Compound & Space group & Theory & Average net Bader charge per Hf atom [e] & Average net Bader charge per Pd atom [e] & Average net Bader charge per Ga atom [e] \\
\hline
GaHf$_{2}$Pd & P4/mmm & DFT (r2SCAN) & 1.18 & -1.30 & -1.06 \\